Calculated properties

DFT (r2SCAN) gives HfAuGa (F-43m) a single-crystal elastic constant C11 of 187 GPa, a single-crystal elastic constant C12 of 111 GPa and a single-crystal elastic constant C44 of 76.7 GPa.
DFT (r2SCAN) gives Ca4RhCu (C2/c) a single-crystal elastic constant C44 of 12.2 GPa, a single-crystal elastic constant C55 of 16.4 GPa, a single-crystal elastic constant C66 of 6.2 GPa, a single-crystal elastic constant C15 of 3.5 GPa, a single-crystal elastic constant C25 of 2.7 GPa and a single-crystal elastic constant C35 of -3.8 GPa.